[r2SCAN+rVV10] fcc Pt(110)/cubic SiGe(110) junction, fit 2 (remark: this method failed a lab check: work of separation): work of separation per unit area = 4.29 J/m^2
[r2SCAN+rVV10] F-43m GaP(110) on F-43m AlSb(110): work of separation per unit area = 0.863 J/m^2, d_min (film–substrate) = 2.39 Å, interfacial dipole energy = 0.123 eV